Simulation summary

Formula, Space group, Method, Result
α-LaS2, -, r2SCAN + SOC, r2SCAN gap with the coupling 0.93 eV
monoclinic CuPdBa2, P21/m, r2SCAN meta-GGA, states at the Fermi level 0.66 per eV per atom
hexagonal Ru3PuB2, P6/mmm, r2SCAN meta-GGA, density 12.1 g/cm³
Sr3TcN3, R-3, r2SCAN meta-GGA, permittivity at 633 nm (ε1) 3.5; permittivity at 633 nm (ε2) 4.8
tetragonal Sn3GaBa, I4mm, r2SCAN meta-GGA, states at the Fermi level 0.37 per eV per atom
monoclinic Au3FeO6, C2/m, r2SCAN+U, electron mass (at 16° from [101]) 0.49 m_e; electron mass (along b) 4.4 m_e; electron mass (at 24° from [10−1]) 5.1 m_e
orthorhombic GaScSr2O5, -, HSE06 hybrid DFT, calculated band gap 4.51 eV
tetragonal Ir2Nb2Mg, P4/mbm, r2SCAN meta-GGA, colour CIELAB (L*) 78; colour CIELAB (a*) 0.00; colour CIELAB (b*) 1; colour CIELAB (C*) 1
orthorhombic MgGdRbTe3, Cmcm, r2SCAN+rVV10, net magnetic moment 0.00 μB per atom
YbPdAs, P-62m, r2SCAN meta-GGA, nearest neighbours (Pd–As) 2.67 Å; nearest neighbours (Yb–As) 2.88 Å
Sc3Zn2Si3, Cmcm, r2SCAN meta-GGA, states at the Fermi level per eV per atom of its element (Sc 3d) 0.88; states at the Fermi level per eV per atom of its element (Zn 3d) 0.018; states at the Fermi level per eV per atom of its element (Si 3p) 0.19
BaSrB12, Fm-3m, r2SCAN meta-GGA, interband ε2 (3 eV) 5.8; interband ε2 (5 eV) 7.4
tetragonal AlBiSCl4, I-4, r2SCAN+rVV10 shifted to the HSE06 gap, refractive index at long wavelengths 2.05; electronic permittivity 4.19; refractive index at 589 nm 2.13; birefringence at long wavelengths 0.014; birefringence at 589 nm 0.016; Abbe number 17
orthorhombic Ga5Pt4La2, Fmmm, r2SCAN meta-GGA, nearest neighbours (Pt–Ga) 2.51 Å; nearest neighbours (La–Pt) 3.16 Å
tetragonal IrPdAgF6, P42nm, r2SCAN meta-GGA, volume 14.4 Å³ per atom
trigonal AlGeP, P3m1, r2SCAN meta-GGA, bulk modulus 83 GPa
Ba2SrPd9, R-3m, r2SCAN meta-GGA, states at the Fermi level per eV per atom of its element (Ba 5d) 0.13; states at the Fermi level per eV per atom of its element (Sr 4d) 0.15; states at the Fermi level per eV per atom of its element (Pd 4d) 0.93
ZrCuAs2, P4/nmm, r2SCAN meta-GGA, colour CIELAB (L*) 78; colour CIELAB (a*) 1; colour CIELAB (b*) 7; colour CIELAB (C*) 7
triclinic Au2CuF8, P-1, r2SCAN+U+rVV10, energy above hull 15 meV/atom; density 6.98 g/cm³; formation energy with spin-orbit coupling -1.377 eV/atom
AuSn4Se2S, P2/m, r2SCAN+rVV10, calculated band gap with spin-orbit coupling 0.00 eV
orthorhombic Sn3Y2Pb3S12, Pmc21, r2SCAN meta-GGA, "electrons per atom (filled shells, Pb 6s) 2.0; band centre from the valence band top (filled shells, Pb 6s) -6.76 eV; electrons per atom (filled shells, Pb 6p) 1.4; electrons per atom (filled shells, Y 4d) 1.7; electrons per atom (filled shells, Sn 5s) 1.2; band centre from the valence band top (filled shells, Sn 5s) -7.95 eV"
monoclinic NiZnLa2O6, C2/m, r2SCAN+U, distance to the next valence band 0.00 eV
triclinic CrIn2F6, P-1, r2SCAN+U, energy above hull 48 meV/atom; density 4.79 g/cm³
monoclinic Sn2PaNa3Se6, C2/m, r2SCAN + SOC, valence spin splitting 0.00 meV; valence spin splitting coefficient α 0.00 eV Å; conduction spin splitting 0.00 meV; conduction spin splitting coefficient α 0.00 eV Å